Crystal; Case; Theory; Remark; Stable charge state at the VBM of GaN [e]; Stable charge q at the GaN conduction-band edge Fermi level position [e]
nitrogen vacancy near the Si3N4/GaN(1-100) interface; layer: amorphous Si3N4, distance from interface 2: 5.2 Å, bonded atoms: 3 Si; HISS; "one site in one model; shallow levels aren't counted; its rebonding leaves an atom further out short of a bond"; 3; 0.00
O vacancy with added H near the Al2O3/GaN(0001) interface; 4.8 Å from the Ga-face GaN (0001) interface (interface 1) into the amorphous Al2O3; TASK; "one site in one model; shallow levels aren't counted; the passivant doesn't stay bonded at the defect; includes a wider rearrangement of the stack"; 3; 1